First-principles data

Q: What does (RPA+rSE)@PBEsol//r²SCAN+rVV10 give for the reaction HCl(g) → HCl(surface, split or whole) on rearranged form of amorphous SiO2 with OH, after adsorbing 0.7 HCl per nm² (1.45 nm² cell) (remark: not checked against measurements; one patch of a glass that a learned potential made)?
A: The avg. reaction energy, zero to current coverage is -0.44 eV.

Q: What does ωB97M-V//ωB97X-D3(BJ) give for the gas-phase electron-impact dissociative ionization OsOCl + e⁻ → Cl⁺ + OsO + 2e⁻ (remark: not checked against measurements; a ground state's spin is unsure; spin-contaminated; lacks the spin-orbit correction)?
A: The 0 K thermochemical threshold energy is 17.45 eV.

Task: estimate the r²SCAN result for C$_\text{O}$ in ZnO (charge -1, Cs symmetry, local vibrational mode: the 3rd highest of 3) (remark: its lab check passed, but had no case like this; may lie within the host's longitudinal optical band).
Answer: ω$_{harm}$ 590 cm-1

Q: What does BEEF-vdW on rescaled rev-vdW-DF2 geometries give for Mg in place of one Pt atom 4.6 Å below the Pt(111) surface (remark: the same calculation in rev-vdW-DF2 missed its lab check on pure metals)?
A: The substitutional energy of Mg at the Pt site (μ_Mg and μ_Pt from the pure solids) is -2.46 eV.

Task: estimate the ωB97M-V//ωB97X-D3(BJ) result for gaseous GeH2F2 (name: difluorogermane) (remark: not checked against measurements).
Answer: AIE 12.15 eV, adiabatic electron affinity EA_ad 0.17 eV and vertical detachment energy of the anion 2.47 eV

Task: estimate the rev-vdW-DF2 result for Co substituting for Si at the coincidence interface of Si-terminated CoSi2(111) with two sheets of graphene (one antisite atom per 1.10 nm², matched at 3:7 surface cells, rotated by 10.9°, graphene strained by 0.1% and 0.1%) (remark: not checked against measurements; an idealized interface, with no sites tried inside the graphene; the antisite atom relaxes over 1 Å off that site).
Answer: energy of the solute at its most stable segregation site minus that on a substitutional site in bulk CoSi$_2$ -0.85 eV

Task: estimate the r²SCAN result for wurtzite GaN with 16.7% Ca and 16.7% Hf on the cation sublattice ((0001) film at 0% biaxial strain, one quasi-random Ga32Ca8Hf8N48 cell) (remark: the same calculation in r2SCAN+rVV10 missed its lab check).
Answer: ε∞ (E ⊥ c) 5.76 and out-of-plane optical dielectric constant (parallel to c) 5.88

Task: estimate the r²SCAN+rVV10 result for a 3-atom Ir nanocluster on W(110) with O occupying threefold hollows in a (2×1) superstructure at 50% of a monolayer (lowest form found, including any reaction with the surface) (remark: this method missed its lab check; may include a change of the surface itself; it reacts with the surface, and a lower structure may well be missing).
Answer: E$_b$/n relative to isolated adatoms (positive = attractive) 0.67 eV, energy per atom above the bulk-metal reference 0.70 eV and E$_b$ = (E$_{slab}$ + n E$_{atom}$ − E$_{cluster}$/slab)/n 6.88 eV

Q: What does r²SCAN+rVV10 give for lanthanum-doped wurtzite AlN (33.3% of cation sites) ((0001) film at -2% biaxial strain, one quasi-random Al32La16N48 cell)?
A: The theoretical density is 4.989 g/cc, the effective frequency of polar phonons polarised perpendicular to c is 417 cm-1 and the effective polar-mode frequency along the c-axis is 395 cm-1.

Task: estimate the r²SCAN+rVV10 result for the reaction O-H* + HfCl4 → O-HfCl3* + HCl at a full inhibitor layer of (dimethylamino)trimethylsilane (bound by SiMe3(NMe2) + H* → SiC3H9* + C2H7N; 2.0 per nm²) on beta-Si$_3$N$_4$ (0001) with 6.0 OH and 6.0 NH groups per nm² (1.50 nm² cell) (remark: not checked against measurements; the slab has a lower form).
Answer: reaction energy to the fully separated products, referenced to the separated reactants 0.56 eV

Task: estimate the PBEsol result for Co at the Σ11 [1$\bar{1}$0] symmetric tilt grain boundary with (113) boundary plane in fcc Ir (substituting for Ir, 1.17 solute atoms per nm²).
Answer: μ(Co solute) 1.36 Bohr magnetons

Task: estimate the r²SCAN+rVV10 result for an unsupported 6-cation-layer Hf$_{0.5}$Zr$_{0.5}$O$_2$ ($\bar{1}$11) slab cleaved from the monoclinic P21/c phase (Hf and Zr in alternate planes, bare, doped with 1 Ge for Hf per 44 Å² cell, dopants in the outermost cation layer) (remark: not checked against measurements; the k-mesh can miss a band edge).
Answer: dopant-side surface ionization potential 6.62 eV, ionization energy at the surface far from the dopants 6.84 eV, E$_{EA}$ at the dopant-side face 2.73 eV, electron affinity χ on the far side of the film 2.95 eV and calculated band gap (counting any surface states) 3.89 eV

Q: What does rev-vdW-DF2 give for the reaction Ir(Me-amd)* → Ir* + Me-amd* on Al/Ir-terminated IrAl(110) (Me-amd: N,N'-dimethylacetamidinate)?
A: The r(Ir···N) of the scissile bond in the transition structure is 2.91 Å, the magnitude of the TS imaginary frequency with the slab atoms held fixed is 83 cm-1, the net QTAIM charge on the adsorbate in the transition state is -1.50 e and the zero-point vibrational energy correction to the forward reaction barrier is 0.02 eV.

Task: estimate the HSE06 on r²SCAN geometries result for an O atom (bonded to 2 In and 1 Zn; 3.04 Å from the defect) at an O vacancy holding one H (charge -1; as H on metal; the missing O was bonded to 1 In and 2 Zn; nearest metals Zn at 1.9 Å, Zn at 1.9 Å, In at 2.5 Å, Zn at 3.0 Å and Ga at 3.1 Å) in amorphous In-Ga-Zn-O (In:Ga:Zn = 1:1:4) (remark: such values missed their lab check; a learned potential made the glass; metals trap two of the electrons, and in HSE06 such forms are almost never as stable as charge +1; includes a lasting rearrangement of the glass).
Answer: ¹⁷O C_Q 6.16 MHz

Task: estimate the rev-vdW-DF2 result for bond cleavage in Mo(NH)F$_4$* yielding MoNF$_4$* and H* on the Mo/N-terminated (001) facet of β-phase Mo$_2$N (remark: this method puts whole depositions too far uphill).
Answer: energy change of the surface reaction, each species adsorbed on its own 0.20 eV

Q: What does ωB97M-V//ωB97X-D3(BJ) give for the gas-phase ion-pair formation e⁻ + AlCl2(NMe2) → AlCl(NMe2)⁺ + Cl⁻ + e⁻ (remark: not checked against measurements)?
A: The 0 K thermochemical threshold energy is 8.60 eV.

Task: estimate the HSE06-D3(BJ)//r²SCAN+rVV10 result for the ligand transfer F* + SOCl2 → Cl* + SOFCl, which hands Cl to a top Hf atom (originally bonded to 5 F and 1 O) on a-HfO$_2$ surface, F surface density 6.7 nm⁻² (1.19 nm² cell) (remark: r2SCAN+rVV10 missed its lab check on barriers; a higher saddle may lie on the way; a lower path may exist; one patch of a glass that a learned potential made; the barrier may be largely the molecule's release from another site; the surface is metastable, as it has a lower form).
Answer: E(TS) − E(adsorbed state) 1.59 eV, transition state energy with respect to the separated reactants 0.51 eV, transition-state energy relative to the adsorbed products 0.57 eV and overall activation barrier including product desorption (maximum energy increase from any state to a subsequent one) 1.59 eV

Q: What does a collision-limit estimate on ωB97M-V//PBE0-D3(BJ) give for the gas-phase reaction Ge(SH)4 → Ge(SH)3 + SH (remark: not checked against measurements)?
A: The log10(k∞,max/s⁻¹) at 200 °C is -14.8, the log10(k∞,max/s⁻¹) at 300 °C is -9.1 and the log10(k∞,max/s⁻¹) at 400 °C is -5.1.

Q: What does ωB97M-V without VV10//ωB97X-D3(BJ) give for gaseous BiH2 (name: bismuth dihydride)?
A: The permanent dipole moment (PDM) is 0.92 D.

Q: What does HSE06-D3(BJ)//r²SCAN+rVV10 give for the reaction Zr* + 4 F* + 2 CO(g) → Zr vacancy + ZrF4(CO)2(g) at a top Zr atom (originally bonded to already come out onto the surface, 6.4 Å from its site, and has 6 F) on fluorinated monoclinic ZrO2(-111), with 18.0 F per nm² (in a rebuilt form of the surface, 1.33 nm² cell) (remark: not checked against measurements; the surface has many rebuilt forms, and lower ones may exist; the surface is metastable, as it has a lower form)?
A: The total reaction energy per atom removed is 1.93 eV.

Q: What does BEEF-vdW on rescaled rev-vdW-DF2 geometries give for one Mg atom filling a single Pt vacancy 1.0 Å beneath the Si-terminated (011) facet of PtSi (axes b < a < c, Mg relaxes off the site) (remark: the same calculation in rev-vdW-DF2 missed its lab check on pure metals)?
A: The substitutional energy of Mg at the Pt site (μ_Mg and μ_Pt from the pure solids) is 0.81 eV and the energy change on moving the impurity to this site from an equivalent site 4.0 Å below the surface is -0.76 eV.

Q: What does rev-vdW-DF2 give for an adlayer of EtCp on Al-terminated RuAl(100) (1.07 nm² cell) (remark: not checked against measurements)?
A: The mean energy of formation per adsorbate from CH$_4$(g) and H$_2$(g) at 0.9 per nm² is 5.77 eV, the mean energy of formation per adsorbate from CH$_4$(g) and H$_2$(g) at 1.9 per nm² is 5.72 eV, the mean energy of formation per adsorbate from CH$_4$(g) and H$_2$(g) at 2.8 per nm² is 5.75 eV and the mean energy of formation per adsorbate from CH$_4$(g) and H$_2$(g) at 3.7 per nm² is 6.13 eV.

Task: estimate the PBEsol ΔSCF on r²SCAN+rVV10 geometries result for an O atom (bonded to H and C; accepting an H bond from O, donating an H bond to O) of intact adsorbed HCOOH on amorphous InGaZnO4 with 6.9 OH per nm² (coverage 0.86 per nm²) (remark: not checked against measurements; one small patch, and a learned potential made the glass; the surface is metastable, as it has a lower form).
Answer: O 1s core-level shift (CLS) from the O with H and C as bonded neighbors in an isolated HCOOH molecule -2.62 eV

Task: estimate the HSE06 + a hydrogenic model with r²SCAN's band mass result for N$_\text{i}$ in Ge (remark: an unsure finite-size correction; a lower state may be missing; spin-orbit coupling matters here, and is left out; this method missed its lab check).
Answer: ε(0/-1) − E$_v$ 0.01 eV and E$_c$ − ε(0/-1) 0.75 eV

Task: estimate the r²SCAN+rVV10 result for the etch step (*Si)2(*SiI)SiI + I2(g) → (*Si)(*SiI)SiI2 + *SiI (I2 breaking the Si-Si back bond) on Si(100)-(2×1), with one I on each dimer atom (1.18 nm² cell) (remark: not checked against measurements; includes the strain of a crowded layer).
Answer: pre-reaction adsorption energy (negative = favorable) -0.32 eV

Task: estimate the r²SCAN+rVV10//rev-vdW-DF2 result for the surface reaction CH$_3$C(C)CH$_3$_ads → CH$_3$C(C)CH$_2$_ads + H_ads on single-crystal Ru(0001) (remark: not checked against measurements).
Answer: energy change of the surface reaction, each species adsorbed on its own -0.39 eV

Q: What does HSE06 on r²SCAN+rVV10 geometries give for an unsupported 6-cation-layer ZrO$_2$ (010) slab cleaved from the monoclinic P21/c phase (at -3% biaxial strain, bare) (remark: not checked against measurements; the k-mesh can miss a band edge)?
A: The ionisation energy I (mean of top and bottom faces) is 9.11 eV, the electron affinity averaged over both surfaces is 4.02 eV and the calculated band gap (counting any surface states) is 5.09 eV.

Q: What does r²SCAN+rVV10 give for adsorbed H$_2$S on a bare α-Al$_2$O$_3$ (1$\bar{1}$02) surface (coverage 0.82 per nm², intact) (remark: at best metastable, as a reacted form is lower in r2SCAN+rVV10)?
A: The energy cost of deforming the surface to its adsorbed geometry is 0.13 eV, the molecular deformation energy on adsorption is 0.00 eV, the interaction term of the adsorption energy, with adsorbate and surface in their deformed geometries is -0.96 eV, the E$_{ads}$,nl (nonlocal dispersion part of the adsorption energy) is -0.17 eV, the ΔZPE of adsorption is 0.08 eV and the maximum harmonic frequency of the adsorbate is 2687 cm-1.

Q: What does HSE06 (relaxed in HSE06) give for the O-site N dopant in amorphous InGaZnO (In/Ga/Zn = 4/1/1) (at an O site originally bonded to Ga at 1.98 Å, In at 2.11 Å, In at 2.23 Å, In at 2.43 Å) (remark: a learned potential made the glass; not checked against measurements, and a related check on crystals missed; one site in one model)?
A: The O-vacancy filling reaction energy vs. ½N$_2$ (q$_{empty}$ = +2, q$_{filled}$ = -1, E$_F$ at CBM, favorable below zero) is 1.36 eV.

Q: What does HSE06 on r²SCAN geometries give for an O atom (bonded to 3 In and 1 Ga; 3.19 Å from the defect) at an O vacancy (charge 0; the missing O was bonded to 4 In; nearest metals In at 1.7 Å, In at 2.1 Å, In at 2.5 Å, In at 2.6 Å and Ga at 3.8 Å) in amorphous ternary oxide containing indium and gallium in a mole ratio of 1 to 1 (remark: such values missed their lab check; a learned potential made the glass; includes a lasting rearrangement of the glass)?
A: The ¹⁷O C_Q is 2.83 MHz.

Q: What does CCSD(T)//PBE0-D3(BJ) give for the gas-phase reaction Ru(MeCp)(dmpd) → Ru(dmpd) + MeCp (dmpd: 2,4-dimethylpentadienyl) (remark: not checked against measurements)?
A: The bond dissociation enthalpy (BDE) at 298 K is 552.1 kJ mol⁻¹.

Task: estimate the r²SCAN on HSE06 geometries result for V$_\text{Si}$-H$_\text{i}$ in 3C-SiC in F$\bar{4}$3m, No. 216 (3C polytype, charge -1, spin 1, about C3v symmetry, nucleus: C with 3 Si at 1.83 Å, with the most spin, mean of 3 alike).
Answer: net unpaired spin inside the atomic Voronoi polyhedron 0.518 electrons